Calculated properties

With r2SCAN+SOC, we obtain for the (101) surface of Zr8Au (I4/mmm) (11.6 Å film) an electronic DOS in a window of about ±0.2 eV centered on the Fermi energy of 1.247 states/eV per atom.
With DFT (r2SCAN), we obtain for CaAg2Ge2 (I4/mmm) an electronic DOS in a window of about ±0.2 eV centered on the Fermi energy of 0.283 states/eV per atom.